Simulation summary

When SnZrS₂Se₂ (space group P2/m) is calculated with LDA (remark: without LO-TO splitting), the highest phonon wavenumber at q = 0 (without LO–TO splitting) is 309 cm⁻¹. We ran PBE on the iridium tin oxide IrSnO₄ (space group Cmmm) (remark: without LO-TO splitting) and found that its highest phonon wavenumber at q = 0 (without LO–TO splitting) is 727 cm⁻¹. When GaCu₂BSe₄ (space group I4̄) is calculated with PET-MAD-S 1.6+D3(BJ) (machine-learned potential) (remark: without LO-TO splitting), the highest phonon wavenumber at q = 0 (without LO–TO splitting) is 521 cm⁻¹. We ran MACE-MPA-0+D3(BJ) (machine-learned potential) on SnSiO4 (space group C2221) (remark: without LO-TO splitting) and found that its highest phonon wavenumber at q = 0 (without LO–TO splitting) is 979 cm⁻¹.